DFT results

Task: estimate the PET-OMAD-S (machine-learned potential) result for tetragonal CaPd<sub>2</sub>Si<sub>2</sub> (space group I4/mmm).
Answer: lowest optical phonon at the zone centre (negative if imaginary) 119.5 cm⁻¹

Q: What does MACE-MPA-0 (machine-learned potential) give for Ni4TiSiO8 (space group F-43m) (on the lattice of Ni4TiGeO8)?
A: The lowest optical phonon at the zone centre (negative if imaginary) is 131.7 cm⁻¹.

Task: estimate the RPBE result for body-centered tetragonal zinc oxide (uniaxial ε_[001] = +2%, ε<sub>⊥</sub> = 0).
Answer: lowest optical phonon at the zone centre (negative if imaginary) 76.14 cm⁻¹

Task: estimate the PET-OMat-S (machine-learned potential) result for orthorhombic Na<sub>9</sub>Pb<sub>4</sub> (space group Cmcm).
Answer: lowest optical phonon at the zone centre (negative if imaginary) 12.17 cm⁻¹

Q: What does DFT-PBE give for semi-Heusler CuMnSb (remark: not the ground state)?
A: The lowest optical phonon at the zone centre (negative if imaginary) is 144.5 cm⁻¹.

Task: estimate the MACE-MPA-0 (machine-learned potential) result for hexagonal GeSi<sub>2</sub>Ti<sub>3</sub>V<sub>3</sub> (space group P-62m).
Answer: lowest optical phonon at the zone centre (negative if imaginary) 128.1 cm⁻¹

Q: What does DFT-r2SCAN give for α′-Ag<sub>3</sub>In (space group Pm-3m)?
A: The lowest optical phonon at the zone centre (negative if imaginary) is 89.44 cm⁻¹.

Task: estimate the SevenNet-0 (machine-learned potential) result for hexagonal H<sub>3</sub>O<sub>9</sub>P<sub>3</sub>Sc<sub>2</sub> (space group P6<sub>3</sub>/m) (+2.4% biaxial strain parallel to (0001)).
Answer: lowest optical phonon at the zone centre (negative if imaginary) 75.03 cm⁻¹

Q: What does SevenNet-l3i5 (machine-learned potential) give for orthorhombic ordered Mg<sub>0.5</sub>Cd<sub>0.5</sub>SO<sub>4</sub> (space group Amm2)?
A: The lowest optical phonon at the zone centre (negative if imaginary) is 47.63 cm⁻¹.

Q: What does MACE-MPA-0 (machine-learned potential) give for monoclinic Co<sub>3</sub>Ni<sub>8</sub>Pt (space group C2/m)?
A: The lowest optical phonon at the zone centre (negative if imaginary) is 98.02 cm⁻¹.

Q: What does PET-OMat-S (machine-learned potential) give for cubic AgRu<sub>3</sub> (space group Pm-3m)?
A: The lowest optical phonon at the zone centre (negative if imaginary) is 62.57 cm⁻¹.

Q: What does PET-OMAD-S (machine-learned potential) give for monoclinic Nb<sub>2</sub>P<sub>3</sub>Ta (space group C2)?
A: The lowest optical phonon at the zone centre (negative if imaginary) is 109.6 cm⁻¹.

Task: estimate the MACE-MPA-0 (machine-learned potential) result for tetragonal Co<sub>6</sub>TaTi (space group P4/mmm).
Answer: lowest optical phonon at the zone centre (negative if imaginary) 124.5 cm⁻¹

Task: estimate the MACE-MPA-0 (machine-learned potential) result for 2H-Si<sub>0.5</sub>Ge<sub>0.5</sub>.
Answer: lowest optical phonon at the zone centre (negative if imaginary) 91.32 cm⁻¹

Task: estimate the PET-OMat-S (machine-learned potential) result for trigonal CrMo<sub>7</sub>N<sub>8</sub> (space group P3m1).
Answer: lowest optical phonon at the zone centre (negative if imaginary) -89.39 cm⁻¹

Task: estimate the DFT (LDA) result for a 2D sheet of lead telluride (PbTe).
Answer: lowest optical phonon at the zone centre (negative if imaginary) 34.92 cm⁻¹